HISS predicts that interstitial H in amorphous In-Zn-O with an In/Zn atomic ratio of 5/1 (sample #4 (174 atoms), Fermi level at the CBM, relative to ½H$_2$) (remark: a learned potential made the glass; the activation energy is too high, to judge by measurements) has a ΔE$_f$(min) + ΔE$_m$(long-range) for charge state +1 of 0.16 eV. HSE06 (relaxed in HSE06) gives hydrogen interstitial defect in amorphous In-Ga-Zn oxide of metal composition In:Ga:Zn = 1:1:2 (sample #6 (162 atoms), Fermi level at the CBM, relative to ½H$_2$) (remark: a learned potential made the glass; the activation energy is too high, to judge by measurements) a ΔE$_f$(min) + ΔE$_m$(long-range) for charge state +1 of 0.20 eV.